Computed values

Within PET-MAD-S 1.6+D3(BJ) (machine-learned potential), neutral antisite Se on the S sublattice (site 2 of 3) in ordered WS1.5Se0.5 (No. 156) (24-atom cell, from the pure elements) is found to have a formation energy of 0.57 eV. A neutral missing O atom (next to 1 Sc, 1 Ta and 1 Y) in O8 Sc1 Ta2 Y1 (No. 3) (24-atom cell, from the pure elements) was studied in GGA-PBE (remark: doubtful: it includes the strain energy of another functional's geometry), where its formation energy equals 6.50 eV. Within PET-OMat-S+D3(BJ) (machine-learned potential), a neutral missing Se atom in Cd3 Se1 Te2 (No. 156) (24-atom cell, from the pure elements) is found to have a formation energy of 2.56 eV. Within MACE-MPA-0 (machine-learned potential), a neutral missing Zr atom in ordered Zr0.5Ti0.5N (No. 187) (36-atom cell, from the pure elements) is found to have a formation energy of 3.32 eV. A neutral missing La atom in anti-ThCr2Si2-type La2BiO2 (25-atom cell, from the pure elements) was studied in SCAN (remark: doubtful: it includes the strain energy of another functional's geometry), where its formation energy equals 7.91 eV. Within SevenNet-0 (machine-learned potential), a neutral Cu interstitial in Se4 Sn1 V1 (No. 10) (24-atom cell, from the pure elements) (remark: doubtful: it includes the strain energy of another functional's geometry) is found to have a formation energy of 0.24 eV. Within PBE+D3(BJ), a neutral S-on-Sn antisite (site 2 of 2) in MoReSn2S8 (P3m1) (36-atom cell, from the pure elements) is found to have a formation energy of 1.53 eV. Within r²SCAN, a neutral missing Li atom (2-fold site) in α-lithium nitride (32-atom cell, N-rich) (remark: doubtful: it includes the strain energy of another functional's geometry) is found to have a formation energy of 2.15 eV. A neutral missing C atom (site 1 of 2) in 4H-silicon carbide (No. 186) (32-atom cell, C-rich) was studied in PET-OMat-S (machine-learned potential), where its formation energy equals 3.69 eV. A neutral O interstitial in ordered LaI1.5Br1.5 (No. 143) (24-atom cell, from the pure elements) was studied in GGA-PBE (remark: doubtful: it includes the strain energy of another functional's geometry), where its formation energy equals -0.37 eV. A neutral H interstitial in Mg3 N4 Sr3 (No. 10) (30-atom cell, from the pure elements) was studied in PET-OMat-S (machine-learned potential), where its formation energy equals -0.75 eV. Within GGA-PBEsol, neutral antisite Se on the S sublattice in ordered PbS0.5Se0.5 (No. 166) (28-atom cell, from the pure elements) (remark: doubtful) is found to have a formation energy of 0.07 eV. Within optB86b-vdW, a neutral Ga vacancy in CuPt-ordered InGaAs2 (R3m) (28-atom cell, from the pure elements) (remark: doubtful: it includes the strain energy of another functional's geometry) is found to have a formation energy of 2.77 eV. A neutral missing Si atom (next to 5 Ge, 3 Mo and 2 W) in Ge2 Mo1 Si2 W1 (No. 8) (36-atom cell, from the pure elements) was studied in r²SCAN (remark: doubtful: it includes the strain energy of another functional's geometry), where its formation energy equals 2.03 eV. A neutral missing In atom (next to 4 P) in As1 In3 P2 (No. 119) (30-atom cell, from the pure elements) was studied in GGA-PBEsol, where its formation energy equals 4.14 eV. Within LAK, a neutral Ag vacancy in rock-salt AgCl (Fm-3m) (32-atom cell, Ag-rich) (remark: doubtful: it includes the strain energy of another functional's geometry) is found to have a formation energy of 1.04 eV.